DFT results

compound & system & method & remark & initial-state O 1s core-level shift (CLS) from the mean O binding energy in the defect-free film [eV] & O 1s binding energy shift without final-state effects, relative to the same atom in the absence of the defect [eV] \\
\hline
low-density amorphous InGaZnO$_4$ (5.53 g/cm³) & O atom (bonded to 3 Ga; 3.31 Å from the defect) at an O vacancy holding two H (charge 0; as two H on metals; the missing O was bonded to 1 Ga and 2 Zn; nearest metals Zn at 1.7 Å, Ga at 2.2 Å, Zn at 2.6 Å, Zn at 3.3 Å and Ga at 3.7 Å) & DFT (r2SCAN) & not checked against measurements; a learned potential made the glass; includes a lasting rearrangement of the glass; with the core hole its sign may differ & -0.23 & -0.07 \\